formula & space group & method & clamped-ion permittivity ε$_∞$ computed with the r2SCAN functional \\
\hline
MgHgAuAlO$_4$ & P2/m, no. 10 & r2SCAN meta-GGA & 6.59 \\
ThCoBi & F-43m, no. 216 & r2SCAN meta-GGA & 22.84 \\
AlBP$_2$ & I-42d, no. 122 & r2SCAN meta-GGA & 9.00 \\
CsIO$_3$ & R3m, no. 160 & r2SCAN meta-GGA & 3.19 \\
HgZnSeS & I2$_1$2$_1$2$_1$, no. 24 & r2SCAN meta-GGA & 7.99 \\
ZrMo$_2$O$_8$ & P-3m1, no. 164 & r2SCAN meta-GGA & 3.62 \\
As$_2$Te$_2$S & R-3m, no. 166 & r2SCAN meta-GGA & 36.79 \\
ThOSe & P4/nmm, no. 129 & r2SCAN meta-GGA & 7.54 \\